First-principles data

* interstitial F in amorphous In-Zn oxide (In:Zn = 1:2), at a site where it rests at charge -1 as a fluoride ion, with F bonded to Zn at 1.97 Å, Zn at 2.05 Å, Zn at 2.40 Å, Fermi level at the conduction band minimum, against ½F2: HSE06 (relaxed in HSE06) (remark: a learned potential made the glass; not checked against measurements; one site in one model) formation energy in charge state -1 -2.84 eV
* CH3CH2CH2C/ScSi(010) (Sc/Si-terminated, axis convention c < a < b): optB88-vdW//rev-vdW-DF2 (remark: the same calculation in rev-vdW-DF2 missed its lab check; the program warned about an electronic state) ΔE_form (ref. CH4(g) and H2(g)) 2.98 eV
* C2H5 adsorbed on the W (110) facet: optB88-vdW//rev-vdW-DF2 (remark: the same calculation in rev-vdW-DF2 missed its lab check) ΔE_form (ref. CH4(g) and H2(g)) 0.51 eV
* CH3C(CH2)NCCHN adsorbed on Ni-terminated δ-Ni2Si(100) (axes b < a < c): RPBE//rev-vdW-DF2 (remark: the same calculation in rev-vdW-DF2 missed its lab check) ΔEf (vs. CH4(g), NH3(g), H2(g)) 8.14 eV
* an interstitial O2 molecule in amorphous In-Ga-Zn oxide (In:Ga:Zn = 4:1:1), at a site beside a void where it rests at charge 0 as a triplet O2 molecule, with O bonded to no metal, and O bonded to no metal, Fermi level at the conduction band minimum, against O2 gas: HISS (remark: a learned potential made the glass; not checked against measurements, and a related check on crystals missed; without dispersion; one site in one model) formation energy in charge state 0 1.02 eV, formation energy in charge state -1 0.13 eV, formation energy in charge state -2 -0.92 eV
* NH2NH adsorbed on the (111) face of iridium after preadsorption of 1.9 C5H4CH3 groups per nm², 1.61 nm² cell: optB88-vdW//rev-vdW-DF2 (remark: the same calculation in rev-vdW-DF2 missed its lab check on clean surfaces) ΔE_form (ref. NH3(g) and H2(g)) 0.89 eV
* NCCN adsorbed on the Mo (110) facet: optB88-vdW//rev-vdW-DF2 (remark: the same calculation in rev-vdW-DF2 missed its lab check) ΔEf (vs. NH3(g), CH4(g), H2(g)) 1.96 eV
* Si vacancy near the heterointerface of Si0.5Ge0.5 coherently grown on Si(001), 3.4 Å into the Si from interface 1, at a site bonded to 4 Si, Fermi level at the VBM of Si0.5Ge0.5, against Si: DFT (r2SCAN) (remark: one site in one model; the defect moves or rebonds away from this site; not checked against measurements) defect formation energy in charge state -1 3.99 eV
* H2 molecule at an interstitial site in amorphous InGaZnO with an In:Ga:Zn ratio of 1:3:6, mean over sites beside voids, Fermi level at the conduction band minimum, against H2 gas: hybrid DFT (HSE06) (remark: a learned potential made the glass; not checked against measurements) E_form (molecular H2, charge 0) 0.14 eV
* atomic H adsorbed on Al-terminated RuAl(100) precovered with 9.3 Al per nm², 1.07 nm² cell: rev-vdW-DF2 (remark: this method missed its lab check on clean surfaces) E_f [reference species: H2(g)] -0.09 eV, change in E_ads with respect to the pristine surface (positive = less strongly bound) 0.11 eV
* an O vacancy near the interface of monoclinic HfO2(001) on amorphous SiO2, 6.2 Å into the amorphous SiO2 from interface 2, at a site bonded to 2 Si, Fermi level at the VBM of monoclinic HfO2, against O2 molecules: hybrid DFT (HSE06) (remark: one site in one model; not checked against measurements) defect formation energy in charge state 0 5.54 eV
* peroxide defect (q = +2) formed by hole self-trapping in amorphous Ga-Zn oxide with Ga:Zn = 1:5, on atoms within a few Å of an O site at the top of the valence band, originally bonded to Zn at 1.89 Å, Zn at 1.90 Å, Zn at 1.92 Å, Fermi level at the conduction band minimum, against the perfect film: DFT (r2SCAN) (remark: a learned potential made the glass; not checked against measurements, and a related check on crystals missed; one site in one model; the holes would rather be in the valence band) formation energy in charge state +2 3.29 eV
* oxygen vacancy near the interface between nitrided SiO2 and the polar faces of 4H-SiC, 5.5 Å into the amorphous SiO2 from interface 1, the Si face, (0001), of 4H-SiC against nitrided SiO2, at a site bonded to 2 Si, Fermi level at the VBM of 4H-SiC, against O2 molecules: hybrid DFT (HSE06) (remark: one site in one model; not checked against measurements) defect formation energy in charge state 0 5.77 eV
* NH2 adsorbed on Rh(111) with a precoverage of 2.0 CH2CHCH2 nm⁻², 1.01 nm² cell: RPBE//rev-vdW-DF2 (remark: the same calculation in rev-vdW-DF2 missed its lab check on clean surfaces) ΔE_form (ref. NH3(g) and H2(g)) 0.19 eV, change in E_ads with respect to the pristine surface (positive = less strongly bound) 0.12 eV
* CH3CH(CH3)NCCH3 adsorbate on the Ni/Si-terminated NiSi(111) facet: RPBE//rev-vdW-DF2 (remark: the same calculation in rev-vdW-DF2 missed its lab check) ΔEf (vs. CH4(g), NH3(g), H2(g)) 4.75 eV
* AlH2 adsorbed on the Cu (111) facet: optB88-vdW//rev-vdW-DF2 (remark: the same calculation in rev-vdW-DF2 missed its lab check; some starts fell apart, so it may be short-lived) ΔEf vs. Al(s) and H2(g) -0.33 eV